Simulation summary

Within r2SCAN+U, CoMn4O8 (space group C2/m) (at a temperature of 600 K) is found to have a phonon thermal conductivity of 5.2 W m-1 K-1, an isotopically pure lattice thermal conductivity of 5.2 W m-1 K-1, a κL at 100 nm grain size of 4.4 W m-1 K-1, a lattice thermal diffusivity αL of 1.5 mm²/s, an isochoric heat capacity per unit volume of 3.37 MJ/(m³ K) and a heat-capacity-weighted anharmonic linewidth-to-frequency ratio in percent of 3.1.
Ca2TiO4 (space group Pnma) (at a temperature of 600 K) was studied in r2SCAN, where its a-axis phonon thermal conductivity κph equals 2.3 W m-1 K-1, its lattice thermal conductivity along [010] equals 3.8 W m-1 K-1 and its LTC along the c-axis equals 3.8 W m-1 K-1.
Within r2SCAN, Tm2Cu(SO4)2(TeO3)2 (space group P-1) (at a temperature of 600 K) is found to have an a-axis phonon thermal conductivity κph of 1.5 W m-1 K-1, a lattice thermal conductivity along [010] of 1.0 W m-1 K-1 and a LTC along the c-axis of 1.1 W m-1 K-1.
Within r2SCAN, LaCuO2 (space group P6_3/mmc) (at a temperature of 300 K) is found to have a phonon thermal conductivity of 14 W m-1 K-1, an isotopically pure lattice thermal conductivity of 14 W m-1 K-1, a κL at 100 nm grain size of 6.1 W m-1 K-1, a lattice thermal diffusivity αL of 7.2 mm²/s, an isochoric heat capacity per unit volume of 1.93 MJ/(m³ K) and a heat-capacity-weighted anharmonic linewidth-to-frequency ratio in percent of 2.6.